According to r²SCAN, Na3NpO4 (Fmmm, No. 69) has a formation energy of -2.52 eV per atom.
At the r²SCAN level, Mn3FeGe2F12 (C2, No. 5) shows a volume of 14.1 Å³ per atom.
At the SevenNet-l3i5 (machine-learned potential) level, Li9BiSb2 (Immm) (+0.75% biaxial strain in the (001) plane) shows a volume of 18.2 Å³ per atom.
At the LMBJ level, BaHfSb2O8 (C2/m, No. 12) shows a mean electron effective mass of 0.68 electron masses.
At the PET-OMat-S (machine-learned potential) level, WCoNi2Al4 (P4/mmm, No. 123) (remark: doubtful: it relaxed to a cell whose proportions differ from the given one's by over 8%) shows a formation energy of -0.35 eV per atom.
At the GGA-PBEsol level, Ti4W5 (P-3m1) (+2% biaxial strain in the (10-10) plane, other dimensions held) shows a theoretical band gap of 0.00 eV.
At the MS1 level, Fe13Ge3 (Pm-3m, No. 221) (+3% [111] uniaxial strain) shows a net magnetic moment of 1.76 μB per atom.
According to PBEsol+SOC, DySH (P-6m2, No. 187) has a density of states within about 0.2 eV of the Fermi level of 2.397 states/eV per atom, a largest spin moment on one atom of 4.746 μB and a largest orbital moment on one atom, in size of 2.938 μB.
At the r²SCAN level, RbSmO2 (R-3m, No. 166) (uniaxial strain ∥ [0001]: +1.5%, transverse dimensions constant) shows a net magnetic moment of 1.25 μB per atom.
According to r²SCAN, BaYCuTe3 (Cmcm) has a median energy of the optical transitions of 4.383 eV.
According to PET-OMat-S (machine-learned potential), SrCu2O3 (Pmmn, No. 59) (-1% [001] uniaxial strain) has an energy relative to the unstrained cell of 0.432 meV/atom and a uniaxial stress, positive in tension of -0.978 GPa.
According to r2SCAN+D3(BJ), S (I4/mmm, No. 139) (1 GPa) has a change in volume of -3.558 %.
At the r²SCAN level, In2Ga2AlSb5 (C222_1, No. 20) shows a volume of 31.4 Å³ per atom.
At the vdW-DF3-opt2 level, HfTe2 (P63mc) shows a volume of 30.3 Å³ per atom.
At the GGA-PBEsol level, La2LuNiAl3Ge2 (Amm2, No. 38) (+2% [010] uniaxial strain) shows a density of states within about 0.2 eV of the Fermi level of 0.488 states/eV per atom, an energy relative to the unstrained cell of 1.280 meV/atom and a uniaxial stress, positive in tension of 0.999 GPa.
According to LDA, CrRhPtPd (P4mm, No. 99) (remark: doubtful: it includes the strain energy of another functional's geometry) has a formation energy of -0.09 eV per atom.
At the r²SCAN level, MoPd5 (P-62m, No. 189) shows a density of states within about 0.2 eV of the Fermi level of 0.936 states/eV per atom, a shear modulus (Hill average) of 55.74 GPa, a Young's modulus (Hill average) of 153.9 GPa, an elastic constant C11 of 311.8 GPa, an elastic constant C12 of 175.1 GPa and an elastic constant C13 of 146.0 GPa.
According to HSE06, CeFeSi2 (Cmcm) has a formation energy of -0.33 eV per atom.
According to WC, Co2Ni3 (I4/mmm, No. 139) has a theoretical band gap of 0.00 eV.
According to OFR2, Ni3FePt4 (P4/mmm, No. 123) (remark: doubtful: it includes the strain energy of another functional's geometry) has a formation energy of -0.13 eV per atom.
According to PET-MAD-S 1.6 (machine-learned potential), FrKAgAuTe2 (P3m1, No. 156) has a formation energy of -0.74 eV per atom.
According to SevenNet-0 (machine-learned potential), LiAuCl2 (R-3m, No. 166) has a bulk modulus of 17 GPa.
At the r²SCAN level, VCrIr6 (P4/mmm, No. 123) shows a density of states within about 0.2 eV of the Fermi level of 0.676 states/eV per atom, a spin polarisation near the Fermi level of 39.30 % and a largest spin moment on one atom of 2.498 μB.
At the HSE06+D3 level, PSeF3 (Pmn2_1, No. 31) (8 GPa) shows a volume of 14.6 Å³ per atom.